DFT results

formula  symmetry  system  functional  remark  result  experiment
BaPdTe  P-6m2, No. 187  -  GGA-PBEsol  -  density of states N(E) averaged over approximately EF ± 0.2 eV 0.145 states/eV per atom; GH 27.85 GPa; isotropic Young's modulus in the Voigt–Reuss–Hill (VRH) scheme 72.04 GPa; elastic stiffness coefficient c11 116.5 GPa; elastic stiffness coefficient c12 63.83 GPa; elastic stiffness coefficient c13 28.68 GPa  -
ordered LaSn0.25Ge0.75  Cm, No. 8  biaxial ε∥ = -3%, (010) plane  r²SCAN  -  volume per atom 27.4 A^3/atom  -
Ca4Ta2O9  P63/m, No. 176  -  SevenNet-l3i5 (machine-learned potential)  -  volume per atom 14.3 A^3/atom  -
Hg3ZnS3Te  R3m  -  GGA-PBEsol  -  GH 17.30 GPa; isotropic Young's modulus in the Voigt–Reuss–Hill (VRH) scheme 47.07 GPa; elastic stiffness coefficient c11 79.29 GPa; elastic stiffness coefficient c12 40.48 GPa; elastic stiffness coefficient c13 42.54 GPa; elastic stiffness coefficient c33 98.82 GPa  -
YHfRu2  P4/mmm, No. 123  -  HSEsol  -  calculated energy gap 0.00 eV  -
iron monoboride  Cmcm, No. 63  -  vdW-DF2  -  formation energy from the elements -0.19 eV/atom  FeB (Pnma): formation enthalpy = -17 kcal/mol (298 K)
TlScF6  R-3, No. 148  under 15 GPa  HSE  -  unit-cell parameter a 4.794 Å; unit-cell parameter c 14.40 Å; mass density 6.313 g/cm³; average nearest-neighbor distance 1.989 Å; min. Sc–1NN distance 1.972 Å; d_max from Sc to its first coordination shell 1.972 Å  -
Ca2C4N4SeS3  P1, No. 1  -  GGA-PBEsol  -  GH 17.31 GPa; isotropic Young's modulus in the Voigt–Reuss–Hill (VRH) scheme 43.75 GPa; ω_max(Γ) of the simulation cell 2037 cm-1; Poisson's ratio (Hill) 0.264; polycrystalline P-wave velocity 4.652 km/s; shear sound speed (polycrystalline) 2.636 km/s  -
NiZnAl  P42/mmc  on the lattice of NiZnGa  GGA-PBEsol  -  density of states N(E) averaged over approximately EF ± 0.2 eV 0.373 states/eV per atom; maximum local spin moment 0.000 μB; directionally averaged bare plasma frequency 6.444 eV; ab-plane unscreened plasma frequency 7.003 eV; ωp ∥ c 5.144 eV; direction-averaged ρλ 9.955 10⁻¹⁶ Ω m²  -
LaHg3Al  I4mm, No. 107  biaxial ε∥ = +0.5%, (001) plane  r²SCAN  -  wavenumber of the lowest-lying optical phonon at the Brillouin zone centre (negative if imaginary) 32.03 cm-1  -
PbSO  P21212, No. 18  -  LAK  doubtful: it includes the strain energy of another functional's geometry  mixing energy relative to PbO2 and PbS2 in the Pbcn structure 67.82 meV/atom  -
rock-salt BaTe  Fm-3m  at 2 GPa  r²SCAN  -  calculated energy gap 1.88 eV  -